{"formula": "initially clean Mo(211) after adsorption of 16.5 Br atoms per nm²", "case": "0.97 nm² surface cell", "xc": "r2SCAN+rVV10", "remark": "a rebuilt layer, which a real surface needn't reach; from a provisional projection; r2SCAN+rVV10's magnetism here may be an artefact", "average Br–Mo ICOHP of added Br bonded to 2 Mo [eV]": -2.46, "average covalent bond order ICOBI between Br and Mo for newly added Br bonded to 2 Mo": 0.45}
{"formula": "pristine anatase TiO2(101)", "case": "C atom (bonded to 3 H and N; one of 4 alike) of intact adsorbed SiMe2(NMe2)2, adsorbed at a surface density of 0.86 × 10¹⁴ per cm²", "xc": "PBEsol ΔSCF on r2SCAN+rVV10 geometries", "remark": "not checked against measurements", "C 1s CLS (ref.: C bonded to 3 H and 1 N in BDMADMS gas) [eV]": -0.25}
{"formula": "a-In–Ga–Zn–O with cation ratio In:Ga:Zn = 1:3:6", "case": "O atom (bonded to 1 In, 1 Ga and 2 Zn; 2.64 Å from the defect) at an O vacancy holding two H (charge 0; as two H on metals; the missing O was bonded to 3 In and 1 Zn; nearest metals Zn at 2.3 Å, In at 2.3 Å, In at 2.4 Å, In at 2.5 Å and In at 3.0 Å)", "xc": "LAK on r2SCAN geometries", "remark": "such values missed their lab check; a learned potential made the glass", "¹⁷O quadrupolar coupling constant C_Q [MHz]": -1.30}
{"formula": "cubic diamond (C)", "case": "Be–N complex (BeC–NC), lowest-energy configuration for each charge state", "xc": "r2SCAN", "(0/-) CTL above the VBM [eV]": 0.88, "dε(0/-1)/dP, referenced to the VBM [meV/GPa]": -1, "d(EC − ET)/dp, 0/-1 level [meV/GPa]": 6}